Simulation summary

According to DFT (r2SCAN), Ti$_{2}$Cu$_{3}$/AlP(001) has a γ$_{int}$ of -0.08 J/m2.
According to DFT (r2SCAN), As_(Ge,Si) at the NiSi$_{0.5}$Ge$_{0.5}$(010)/Si$_{0.5}$Ge$_{0.5}$(001) interface (1.62×10¹⁴ cm⁻²) (remark: a nearly equal site gives another shift; an idealized interface; this method failed its lab check) has an energy on the Si site in the first atomic layer of NiSi$_{0.5}$Ge$_{0.5}$ relative to the main interface site of 0.07 eV, an energy for Ge-site substitution in the second NiSi$_{0.5}$Ge$_{0.5}$ atomic layer with respect to the main interfacial site of 0.06 eV and a substitutional impurity energy on the germanium site in the bulk region of NiSi$_{0.5}$Ge$_{0.5}$, referenced to the principal interface site of 0.27 eV.
According to r²SCAN with HSE06 band edges, crystalline AlRe on an a-Al$_{2}$O$_{3}$ substrate (remark: a learned potential made the glass; doubtful) has a Schottky barrier height for holes of 4.213 eV.
At the r²SCAN+rVV10 with HSE06 band edges level, MgGa$_{2}$O$_{4}$(001) (spinel type) covered by Cr(110) shows a Schottky barrier height for electrons of 1.14 eV.